First-principles data

- C$_{10}$H$_{7}$I$_{2}$NO$_{3}$S (P$\bar{1}$): r2SCAN+D3(BJ) (remark: doubtful) directionally averaged hole effective mass (harmonic mean) 4.185 m_e
- indium scandium aluminum nitride (InSc$_{2}$Al$_{4}$N$_{7}$) (R3m), lattice fixed to that of InGa$_{2}$Al$_{4}$N$_{7}$: PBEsol directionally averaged hole effective mass (harmonic mean) 0.764 m_e